Q: What does r2SCAN+rVV10 give for SiPh(OMe)3 adsorbed on bare RuO2(110) (coverage 0.85 per nm², intact) (remark: the slab's magnetism is unchecked; the slab's magnetism is probably much exaggerated; at best metastable, as a reacted form is lower in r2SCAN+rVV10)?
A: The shortest bond from adsorbate O to surface Ru is 2.19 Å, the largest change in Si-O bond length on adsorption is 0.052 Å, the largest change in C-O bond length on adsorption is 0.035 Å and the largest change in Si-C bond length on adsorption is -0.013 Å.

Q: What does rev-vdW-DF2 give for SiO adsorbed on Ru(0001)?
A: The shortest bond from adsorbate O to surface Ru is 2.12 Å, the shortest bond from adsorbate Si to surface Ru is 2.38 Å and the O-Si bond length within the adsorbate is 1.63 Å.

Q: What does RPBE give for atomic O adsorbed on the clean RuAl(110) surface (coverage 1.00 per nm²)?
A: The shortest bond from adsorbate O to surface Ru is 2.04 Å.